Computed values

Task: estimate the DD-PBE0 on HSE06 geometries result for a substitutional zinc impurity at the magnesium site in rock-salt magnesia (charge +1, spin 1/2, about D2h symmetry, nucleus: O with 1 Zn at 2.02 Å and 5 Mg at 2.13 to 2.23 Å, with the most spin, mean of 2 alike).
Answer: isotropic ¹⁷O hyperfine coupling a -29.9 MHz, axial ¹⁷O hyperfine coupling b (A∥ = a + 2b) -41.4 MHz, quadrupole coupling eQVzz/h of ¹⁷O -6.85 MHz and net spin on the atom (in its Voronoi cell) 0.253 electrons